Simulation summary

We ran HSE06 on ordered Na0.5Li1.5S (P-4m2) (remark: doubtful: it includes the strain energy of another functional's geometry) and found that its heat of formation is -1.32 eV/atom.
When MgPbSe2 (Pmn2_1) is calculated with LDA, the heat of formation is -0.77 eV/atom.
When TaGe (Cmcm) is calculated with PBEsol, the heat of formation is -0.13 eV/atom.
When ordered ZnSn0.5Ge0.5As2 (I-4) is calculated with PBEsol, the heat of formation is -0.13 eV/atom.